We ran PBE0+SOC on Zn2HfTiO6 (R3) and found that its computed lowest direct bandgap is 5.778 eV, its Hill shear modulus is 87.16 GPa, its Hill-averaged Young's modulus is 229.0 GPa, its elastic stiffness c11 is 346.1 GPa, its elastic stiffness c12 is 166.1 GPa and its elastic stiffness c13 is 134.7 GPa.